Calculated properties

With GGA-PBE, we obtain for CsLaAl$_{2}$As$_{2}$ [Pm] a crystal density of 3.749 g cm⁻³, a ⟨d$_{NN}$⟩ of 2.836 Å, a lattice parameter a of 5.679 Å, a lattice constant b of 4.160 Å, a lattice parameter c of 9.118 Å and an angle between the a and c axes of the conventional cell of 102.1 °.
Calculations on CaLa$_{2}$Ti [P$\bar{3}$m1] (on the lattice of CaLa2Zr) with GGA-PBE yield a N(E) within ~0.2 eV of E$_{F}$ of 1.490 states/eV per atom and an average v$_{F}$ of 2.350 10⁵ m/s.